Simulation summary

Q: What does r2SCAN+U give for NaCaMgFeSi4O12 [C2]?
A: The maximum spin moment within an atomic sphere is 4.03 Bohr magnetons.

Task: estimate the r2SCAN result for Na3Cr2ZrS6 [C2/m].
Answer: maximum spin moment within an atomic sphere 3.08 Bohr magnetons

Task: estimate the r2SCAN result for Ru2FeGa [P4/mmm].
Answer: maximum spin moment within an atomic sphere 3.17 Bohr magnetons

Measurements on MnGa2O4 (cubic, Fd-3m) find an ordered moment of 3.6 μB (for Mn, 4.2 K).
Task: estimate the r2SCAN+U result for MnGa2O4 [C2/m].
Answer: maximum spin moment within an atomic sphere 4.24 Bohr magnetons

Task: estimate the r2SCAN result for Fe2HfSb [P63/mmc].
Answer: maximum spin moment within an atomic sphere 2.18 Bohr magnetons and energy change from the most favourable altermagnetic order to the most favourable competing order -228 meV per magnetic atom

In the lab, FeTe (P4/nmm) shows an ordered moment of 2.3 μB (for Fe, approximate).
Q: What does r2SCAN+rVV10 give for FeTe [Cmme]?
A: The maximum spin moment within an atomic sphere is 3.06 Bohr magnetons.

Task: estimate the r2SCAN result for Co3ZnB2 [C2/m].
Answer: maximum spin moment within an atomic sphere 1.10 Bohr magnetons

Q: What does r2SCAN give for Cr2Pd9Ag [P4/mmm]?
A: The maximum spin moment within an atomic sphere is 3.36 Bohr magnetons.

Task: estimate the r2SCAN result for La2V2N5 [P1].
Answer: maximum spin moment within an atomic sphere 0.56 Bohr magnetons and energy change from the most favourable altermagnetic order to the most favourable competing order -95 meV per magnetic atom

Q: What does r2SCAN give for YMn2C2 [Fddd]?
A: The maximum spin moment within an atomic sphere is 1.88 Bohr magnetons and the energy change from the most favourable altermagnetic order to the most favourable competing order is -114 meV per magnetic atom.

Task: estimate the r2SCAN result for Cr3NiIr4 [I4/mmm].
Answer: maximum spin moment within an atomic sphere 2.54 Bohr magnetons

Q: What does r2SCAN+rVV10 give for Cs3Ru2OCl10 [I4/mmm]?
A: The maximum spin moment within an atomic sphere is 0.97 Bohr magnetons.

Task: estimate the r2SCAN+rVV10 result for K2U2SnTe6 [C2/m].
Answer: maximum spin moment within an atomic sphere 2.26 Bohr magnetons

Task: estimate the r2SCAN result for Co3S4 [C2/m].
Answer: maximum spin moment within an atomic sphere 0.46 Bohr magnetons, splitting between spin-up and spin-down bands averaged over the top 1 eV of filled states 0.031 eV, splitting between spin-up and spin-down bands averaged over the bottom 1 eV of empty states 0.039 eV, maximum spin polarisation of the current 50 % and energy change from the most favourable altermagnetic order to the most favourable competing order -0.9 meV per magnetic atom

Q: What does r2SCAN give for Mg3FePt4 [P4/mmm]?
A: The maximum spin moment within an atomic sphere is 3.43 Bohr magnetons.

Task: estimate the r2SCAN result for Sc2Mn2Ge2C [C2/m].
Answer: maximum spin moment within an atomic sphere 2.41 Bohr magnetons

Task: estimate the r2SCAN+U result for RbFe(HPO3)2 [P6_3mc].
Answer: maximum spin moment within an atomic sphere 4.10 Bohr magnetons and energy change from the most favourable altermagnetic order to the most favourable competing order -9.4 meV per magnetic atom

Q: What does r2SCAN give for MnPd3Pt2 [Cmmm]?
A: The maximum spin moment within an atomic sphere is 4.13 Bohr magnetons.

Task: estimate the r2SCAN result for Ta2Mn3Sn [P6_3/mmc].
Answer: maximum spin moment within an atomic sphere 3.03 Bohr magnetons

Task: estimate the r2SCAN+U result for MgNiO2 [P4/mmm].
Answer: maximum spin moment within an atomic sphere 1.65 Bohr magnetons

Q: What does r2SCAN give for YbAu4 [I4/m]?
A: The maximum spin moment within an atomic sphere is 0.35 Bohr magnetons.

Q: What does r2SCAN+U give for cobaltaustinite (CaCo(AsO4)(OH))?
A: The maximum spin moment within an atomic sphere is 2.56 Bohr magnetons, the splitting between spin-up and spin-down bands averaged over the top 1 eV of filled states is 0.008 eV, the splitting between spin-up and spin-down bands averaged over the bottom 1 eV of empty states is 0.007 eV and the energy change from the most favourable altermagnetic order to the most favourable competing order is 1.1 meV per magnetic atom.

Task: estimate the r2SCAN result for Sc6Co16Si7 [Fm-3m].
Answer: maximum spin moment within an atomic sphere 1.23 Bohr magnetons and energy change from the most favourable altermagnetic order to the most favourable competing order -45 meV per magnetic atom

Task: estimate the r2SCAN+U result for KCo2O4 [Pmmn].
Answer: maximum spin moment within an atomic sphere 1.05 Bohr magnetons and energy change from the most favourable altermagnetic order to the most favourable competing order -10 meV per magnetic atom